Simulation summary

1. TiSSe [Pnma]: PET-OMAD-S (machine-learned potential) shear modulus (VRH average) 17.38 GPa, E<sub>VRH</sub> 43.92 GPa, ν<sub>VRH</sub> 0.264, longitudinal sound velocity v<sub>l</sub> (polycrystalline) 3.513 km s⁻¹, S-wave velocity of the polycrystalline material 1.990 km s⁻¹, θ<sub>D</sub>^el 242.5 K
2. MoCuNi<sub>2</sub> [Pmm2]: MACE-MPA-0 (machine-learned potential) shear modulus (VRH average) 55.42 GPa, E<sub>VRH</sub> 151.5 GPa, ν<sub>VRH</sub> 0.366, longitudinal sound velocity v<sub>l</sub> (polycrystalline) 5.326 km s⁻¹, S-wave velocity of the polycrystalline material 2.445 km s⁻¹, θ<sub>D</sub>^el 354.4 K
3. VZrSnSe<sub>6</sub> [R3]: rVV10 shear modulus (VRH average) 16.29 GPa, E<sub>VRH</sub> 42.19 GPa, elastic tensor component C<sub>11</sub> 82.76 GPa, elastic tensor component C<sub>12</sub> 32.73 GPa, elastic tensor component C<sub>13</sub> 16.94 GPa, elastic tensor component C<sub>33</sub> 38.77 GPa
4. Sr<sub>2</sub>ZrSnO<sub>6</sub> [Pm]: SevenNet-0 (machine-learned potential) shear modulus (VRH average) 24.96 GPa, E<sub>VRH</sub> 65.67 GPa, ν<sub>VRH</sub> 0.316, longitudinal sound velocity v<sub>l</sub> (polycrystalline) 4.689 km s⁻¹, S-wave velocity of the polycrystalline material 2.434 km s⁻¹, θ<sub>D</sub>^el 304.2 K
5. CaMgIn2 [Fm-3m]: PET-OMAD-S (machine-learned potential) shear modulus (VRH average) 14.21 GPa, E<sub>VRH</sub> 38.02 GPa, elastic tensor component C<sub>11</sub> 47.89 GPa, elastic tensor component C<sub>12</sub> 34.76 GPa, elastic tensor component C<sub>44</sub> 23.66 GPa, ν<sub>VRH</sub> 0.338
6. CaPtAl [P4/nmm]: PET-MAD-S 1.6 (machine-learned potential) shear modulus (VRH average) 28.16 GPa, E<sub>VRH</sub> 74.25 GPa, elastic tensor component C<sub>11</sub> 105.3 GPa, elastic tensor component C<sub>12</sub> 43.31 GPa, elastic tensor component C<sub>13</sub> 56.30 GPa, elastic tensor component C<sub>33</sub> 90.37 GPa
7. Cs<sub>3</sub>RbS<sub>2</sub> [P-4m2]: PET-OMat-S (machine-learned potential) shear modulus (VRH average) 5.65 GPa, E<sub>VRH</sub> 14.92 GPa, elastic tensor component C<sub>11</sub> 22.22 GPa, elastic tensor component C<sub>12</sub> 11.78 GPa, elastic tensor component C<sub>13</sub> 7.26 GPa, elastic tensor component C<sub>33</sub> 26.71 GPa
8. RhGaS [Pmn2<sub>1</sub>]: GAM shear modulus (VRH average) 45.69 GPa, E<sub>VRH</sub> 112.4 GPa, ν<sub>VRH</sub> 0.230, longitudinal sound velocity v<sub>l</sub> (polycrystalline) 4.475 km s⁻¹, S-wave velocity of the polycrystalline material 2.650 km s⁻¹
9. Pt<sub>2</sub>Ge<sub>2</sub>TeS [P2<sub>1</sub>]: DFT (PBEsol) shear modulus (VRH average) 71.14 GPa, E<sub>VRH</sub> 181.6 GPa, Γ-point frequency of the computational cell's topmost phonon branch 296.7 cm^-1, energy of mixing ΔE<sub>mix</sub> (reference states: PtGeTe and PtGeS, both in space group P213) 64.89 meV atom⁻¹, ν<sub>VRH</sub> 0.277, longitudinal sound velocity v<sub>l</sub> (polycrystalline) 4.732 km s⁻¹
10. VPt<sub>5</sub> [Cmmm]: PET-OMat-S (machine-learned potential) shear modulus (VRH average) 78.69 GPa, E<sub>VRH</sub> 212.2 GPa, ν<sub>VRH</sub> 0.349, longitudinal sound velocity v<sub>l</sub> (polycrystalline) 4.253 km s⁻¹, S-wave velocity of the polycrystalline material 2.050 km s⁻¹, θ<sub>D</sub>^el 277.1 K
11. InB3As2Sb2 [P-4m2]: PET-MAD-S 1.6 (machine-learned potential) shear modulus (VRH average) 61.27 GPa, E<sub>VRH</sub> 149.8 GPa, elastic tensor component C<sub>11</sub> 176.2 GPa, elastic tensor component C<sub>12</sub> 27.21 GPa, elastic tensor component C<sub>13</sub> 59.13 GPa, elastic tensor component C<sub>33</sub> 169.6 GPa
12. Al2PAs [R3m]: PET-OMat-S+D3(BJ) (machine-learned potential) shear modulus (VRH average) 42.48 GPa, E<sub>VRH</sub> 108.5 GPa, elastic tensor component C<sub>11</sub> 146.6 GPa, elastic tensor component C<sub>12</sub> 53.76 GPa, elastic tensor component C<sub>13</sub> 43.88 GPa, elastic tensor component C<sub>33</sub> 155.6 GPa
13. InGa<sub>3</sub>Sb<sub>4</sub> [I-42m]: DFT (PBEsol) shear modulus (VRH average) 27.47 GPa, E<sub>VRH</sub> 69.42 GPa, elastic tensor component C<sub>11</sub> 74.72 GPa, elastic tensor component C<sub>12</sub> 36.05 GPa, elastic tensor component C<sub>13</sub> 36.12 GPa, elastic tensor component C<sub>33</sub> 74.22 GPa
14. NiZnAs [F-43m]: MACE-MPA-0 (machine-learned potential) shear modulus (VRH average) 29.20 GPa, E<sub>VRH</sub> 80.42 GPa, elastic tensor component C<sub>11</sub> 138.1 GPa, elastic tensor component C<sub>12</sub> 94.21 GPa, elastic tensor component C<sub>44</sub> 35.38 GPa, ν<sub>VRH</sub> 0.377
15. Au2SiSe3 [Cmc21]: PET-OMAD-S (machine-learned potential) shear modulus (VRH average) 9.54 GPa, E<sub>VRH</sub> 24.25 GPa, ν<sub>VRH</sub> 0.271, longitudinal sound velocity v<sub>l</sub> (polycrystalline) 2.030 km s⁻¹, S-wave velocity of the polycrystalline material 1.138 km s⁻¹, θ<sub>D</sub>^el 129.4 K
16. B4As3P [Cm]: r2SCAN meta-GGA shear modulus (VRH average) 146.5 GPa, E<sub>VRH</sub> 331.1 GPa, Γ-point frequency of the computational cell's topmost phonon branch 748.5 cm^-1, energy of mixing ΔE<sub>mix</sub> (reference states: BP and BAs, both in space group P63mc) 13.22 meV atom⁻¹, ν<sub>VRH</sub> 0.130, Vickers hardness predicted by an empirical model 22.12 GPa
17. Al3PAs2 [I-4m2]: PET-MAD-S 1.6 (machine-learned potential) shear modulus (VRH average) 42.23 GPa, E<sub>VRH</sub> 105.7 GPa, elastic tensor component C<sub>11</sub> 135.9 GPa, elastic tensor component C<sub>12</sub> 24.91 GPa, elastic tensor component C<sub>13</sub> 52.02 GPa, elastic tensor component C<sub>33</sub> 108.6 GPa
18. In<sub>4</sub>Ga<sub>3</sub>As<sub>7</sub> [R3m]: DFT (PBEsol) shear modulus (VRH average) 30.65 GPa, E<sub>VRH</sub> 78.50 GPa, elastic tensor component C<sub>11</sub> 104.1 GPa, elastic tensor component C<sub>12</sub> 38.66 GPa, elastic tensor component C<sub>13</sub> 33.45 GPa, elastic tensor component C<sub>33</sub> 117.9 GPa
19. Ta4C2PS [P-6m2]: SevenNet-l3i5 (machine-learned potential) shear modulus (VRH average) 51.97 GPa, E<sub>VRH</sub> 143.4 GPa, elastic tensor component C<sub>11</sub> 281.1 GPa, elastic tensor component C<sub>12</sub> 141.7 GPa, elastic tensor component C<sub>13</sub> 167.8 GPa, elastic tensor component C<sub>33</sub> 267.6 GPa
20. Ba<sub>2</sub>Bi<sub>2</sub>O<sub>2</sub>S<sub>3</sub> [C2/m]: DFT (PBEsol) shear modulus (VRH average) 25.23 GPa, E<sub>VRH</sub> 64.04 GPa, ν<sub>VRH</sub> 0.269, longitudinal sound velocity v<sub>l</sub> (polycrystalline) 3.557 km s⁻¹, S-wave velocity of the polycrystalline material 1.999 km s⁻¹
21. Zr<sub>2</sub>CuZn<sub>6</sub> [P6/mmm]: PET-OMAD-S (machine-learned potential) shear modulus (VRH average) 39.73 GPa, E<sub>VRH</sub> 105.2 GPa, elastic tensor component C<sub>11</sub> 175.7 GPa, elastic tensor component C<sub>12</sub> 81.42 GPa, elastic tensor component C<sub>13</sub> 64.85 GPa, elastic tensor component C<sub>33</sub> 134.2 GPa
22. Cu<sub>8</sub>Co [I4/mmm]: PET-OMat-S (machine-learned potential) shear modulus (VRH average) 52.87 GPa, E<sub>VRH</sub> 141.6 GPa, elastic tensor component C<sub>11</sub> 235.1 GPa, elastic tensor component C<sub>12</sub> 76.16 GPa, elastic tensor component C<sub>13</sub> 129.2 GPa, elastic tensor component C<sub>33</sub> 183.1 GPa
23. antiperovskite Y3TlC [Pm-3m]: PET-OMAD-S (machine-learned potential) shear modulus (VRH average) 63.61 GPa, E<sub>VRH</sub> 150.1 GPa, elastic tensor component C<sub>11</sub> 169.4 GPa, elastic tensor component C<sub>12</sub> 32.49 GPa, elastic tensor component C<sub>44</sub> 60.59 GPa, ν<sub>VRH</sub> 0.180
24. HfSnSe [P4/nmm]: PET-OMAD-S (machine-learned potential) shear modulus (VRH average) 50.70 GPa, E<sub>VRH</sub> 131.0 GPa, elastic tensor component C<sub>11</sub> 162.7 GPa, elastic tensor component C<sub>12</sub> 95.26 GPa, elastic tensor component C<sub>13</sub> 54.25 GPa, elastic tensor component C<sub>33</sub> 209.3 GPa
25. K2AgAuTe2 [P-6m2]: HSE06 hybrid DFT shear modulus (VRH average) 15.21 GPa, E<sub>VRH</sub> 38.46 GPa, elastic tensor component C<sub>11</sub> 79.05 GPa, elastic tensor component C<sub>12</sub> 37.39 GPa, elastic tensor component C<sub>13</sub> 9.07 GPa, elastic tensor component C<sub>33</sub> 25.95 GPa
26. AgHg<sub>2</sub>GaSeS<sub>3</sub> [Cm]: DFT (PBEsol) shear modulus (VRH average) 17.60 GPa, E<sub>VRH</sub> 48.22 GPa, Γ-point frequency of the computational cell's topmost phonon branch 323.1 cm^-1, energy of mixing ΔE<sub>mix</sub> (reference states: AgHg<sub>2</sub>GaSe<sub>4</sub> and AgHg<sub>2</sub>GaS<sub>4</sub>, both in space group I-42m) 2.647 meV atom⁻¹, ν<sub>VRH</sub> 0.370, longitudinal sound velocity v<sub>l</sub> (polycrystalline) 3.605 km s⁻¹
27. Cd<sub>3</sub>HgSTe<sub>3</sub> [Pm]: DFT (PBEsol) shear modulus (VRH average) 13.60 GPa, E<sub>VRH</sub> 37.01 GPa, ν<sub>VRH</sub> 0.361, longitudinal sound velocity v<sub>l</sub> (polycrystalline) 3.164 km s⁻¹, S-wave velocity of the polycrystalline material 1.476 km s⁻¹, θ<sub>D</sub>^el 156.4 K
28. V<sub>5</sub>Co [Cmmm]: SevenNet-l3i5 (machine-learned potential) shear modulus (VRH average) 50.70 GPa, E<sub>VRH</sub> 140.3 GPa, ν<sub>VRH</sub> 0.384, longitudinal sound velocity v<sub>l</sub> (polycrystalline) 6.315 km s⁻¹, S-wave velocity of the polycrystalline material 2.746 km s⁻¹, θ<sub>D</sub>^el 393.6 K
29. scheelite-type LaAsO<sub>4</sub>: DFT (PBEsol) shear modulus (VRH average) 51.77 GPa, E<sub>VRH</sub> 138.0 GPa, elastic tensor component C<sub>11</sub> 212.1 GPa, elastic tensor component C<sub>12</sub> 118.9 GPa, elastic tensor component C<sub>13</sub> 98.04 GPa
30. PbB2HfS6 [R-3]: MACE-MPA-0 (machine-learned potential) shear modulus (VRH average) 22.50 GPa, E<sub>VRH</sub> 59.52 GPa, elastic tensor component C<sub>11</sub> 104.6 GPa, elastic tensor component C<sub>12</sub> 46.50 GPa, elastic tensor component C<sub>13</sub> 37.79 GPa, elastic tensor component C<sub>33</sub> 66.08 GPa
31. ScPO4 [P21/c]: PET-OMAD-S (machine-learned potential) shear modulus (VRH average) 129.8 GPa, E<sub>VRH</sub> 323.6 GPa, ν<sub>VRH</sub> 0.247, longitudinal sound velocity v<sub>l</sub> (polycrystalline) 9.603 km s⁻¹, S-wave velocity of the polycrystalline material 5.569 km s⁻¹, θ<sub>D</sub>^el 876.4 K
32. BaHBrCl [Pm]: DFT (PBEsol) shear modulus (VRH average) 10.06 GPa, E<sub>VRH</sub> 27.19 GPa, Γ-point frequency of the computational cell's topmost phonon branch 4126 cm^-1, energy of mixing ΔE<sub>mix</sub> (reference states: BaHBr<sub>2</sub> and BaHCl<sub>2</sub>, both in space group P2/m) 11.99 meV atom⁻¹, ν<sub>VRH</sub> 0.351, longitudinal sound velocity v<sub>l</sub> (polycrystalline) 3.282 km s⁻¹